Simulation summary

Zr<sub>3</sub>Co<sub>4</sub>Sn<sub>3</sub> [Imm2] by r2SCAN => volume 17.6 Å³/atom